Calculated properties

GGA-PBEsol predicts that magnesium atoms randomly occupying aluminum lattice sites in AlNi (Pm$\bar{3}$m, #221) (25.0 per 100 lattice sites, or 50% of the Al sites) has an RMS atomic displacement from lattice sites of 0.10 Å and a largest principal lattice strain in any cell vs. the perfect crystal at the same volume (±2 points) of 0.6 %.
GGA-PBEsol gives indium atoms randomly occupying aluminum lattice sites in Al$_{2}$Cu (I4/mcm, #140) (6.2 per 100 lattice sites, or 9% of the Al sites) an RMS atomic displacement from lattice sites of 0.08 Å and a largest principal lattice strain in any cell vs. the perfect crystal at the same volume (±2 points) of 0.9 %.
GGA-PBEsol gives randomly located boron interstitial defects (B_i) in AlRu (Pm$\bar{3}$m, #221) (6.1 per 100 lattice sites) an RMS atomic displacement from lattice sites of 0.20 Å, a largest principal lattice strain in any cell vs. the perfect crystal at the same volume (±2 points) of 1.5 %, a mean coordination number (CN) of an interstitial with Al atoms of 2 and a mean coordination number (CN) of an interstitial with Ru atoms of 4.